Computed values

Task: estimate the vdW-DF3-opt1 result for MgZn3S2SeTe [Pm, #6].
Answer: ΔHf -0.8 eV/atom

Task: estimate the r2SCAN result for ScCoFeGe2 [I-4m2, #119].
Answer: ΔHf -0.3 eV/atom

Q: What does HSE06 give for Ti2MoAlC2 [P63mc, #186]?
A: The ΔHf is -0.8 eV/atom.

Task: estimate the PBEsol result for TiHfCN [P4mm, #99].
Answer: ΔHf -1.4 eV/atom

Task: estimate the r2SCAN result for BeZnSe2 [Pna21, #33].
Answer: ΔHf -0.9 eV/atom

Q: What does PET-OMat-S (machine-learned potential) give for Ca4NiPt3Ga2 [Cm]?
A: The ΔHf is -0.8 eV/atom.

Task: estimate the LDA result for B2AlInPAs3 [Cm] (remark: doubtful: it includes the strain energy of another functional's geometry).
Answer: ΔHf 0.1 eV/atom

Task: estimate the rVV10 result for Mg2Cd3S2Se3 [R3m, #160] (remark: doubtful: it includes the strain energy of another functional's geometry).
Answer: ΔHf -0.9 eV/atom

Q: What does optPBE-vdW give for W4S7Se [Cm]?
A: The ΔHf is -0.9 eV/atom.

Q: What does r2SCAN give for YAlF6 [Fm-3m, #225]?
A: The ΔHf is -4.2 eV/atom.

Task: estimate the PET-MAD-S 1.6 (machine-learned potential) result for CsRbCa2Bi2 [P4mm].
Answer: ΔHf -0.9 eV/atom

Q: What does MS2 give for BaPtBiO6 [P312, #149] (remark: doubtful: it includes the strain energy of another functional's geometry)?
A: The ΔHf is -1.3 eV/atom.